- half-cell reaction [WOF$_{5}$]⁻(aq) + H⁺(aq) + e⁻ ⇌ [WF$_{5}$(OH)]⁻(aq): PBE0-D3(BJ)/SMD//B3LYP-D4 with no outer waters (remark: the same calculation in ωB97M-V/SMD missed its lab check; the method's mean absolute error on like measurements is 0.38 V) standard reduction potential vs SHE -0.54 V
- half-cell reaction [Cr(NH$_{3}$)(H$_{2}$O)$_{5}$]³⁺(aq) + e⁻ ⇌ [Cr(NH$_{3}$)(H$_{2}$O)$_{5}$]²⁺(aq): LC-ωPBE-D3(BJ)/SMD//B3LYP-D4 with no outer waters and a literature proton hydration energy (remark: the same calculation in ωB97M-V/SMD missed its lab check; the method's mean absolute error on like measurements is 0.44 V) standard reduction potential vs SHE 0.30 V
- one-electron reduction of aqueous [CeF3(H2O)5]⁺ to neutral [CeF3(H2O)4] with release of H2O: ωB97M-V/SMD//B3LYP-D4 with no outer waters and a literature proton hydration energy (remark: this method missed its lab check; the method's mean absolute error on like measurements is 0.49 V) standard reduction potential vs SHE 1.09 V
- half-cell reaction [Sn(C$_{6}$H$_{4}$O$_{2}$)(OH)$_{3}$(H$_{2}$O)]⁻ + 2 H⁺ + 2 e⁻ ⇌ [Sn(C$_{6}$H$_{4}$O$_{2}$)(OH)]⁻ + 3 H$_{2}$O (aqueous), ligand, in any protonation state: catecholate: ωB97M-V/C-PCM//B3LYP-D4 with no outer waters (remark: the same calculation in ωB97M-V/SMD missed its lab check) standard reduction potential vs SHE 0.21 V